Computed values

## TiAu2 intermetallic (I4/mmm), uniaxially strained by +2.4% along [100]
r²SCAN results
remark: without LO-TO splitting
highest optical phonon frequency at Γ: 220 cm-1

## MnCoPtNi intermetallic (Pmmm), (001) in-plane biaxial strain of -1.5%
MACE-MPA-0 (machine-learned potential) results
remark: without LO-TO splitting
highest optical phonon frequency at Γ: 248 cm-1

## RbSiH2 (C2), (100) in-plane biaxial strain of +2%
PBEsol results
remark: without LO-TO splitting
highest optical phonon frequency at Γ: 1873 cm-1

## Al6As5Sb (C222)
PET-OMAD-S+D3(BJ) (machine-learned potential) results
remark: without LO-TO splitting
highest optical phonon frequency at Γ: 382 cm-1